First-principles data

r2SCANh gives BPS4 in P-4n2 an E_f of -0.34 eV atom⁻¹.
r2SCAN+U gives the dysprosium vanadium oxide Dy₂VO₅ in #14 an E_f of -3.46 eV atom⁻¹.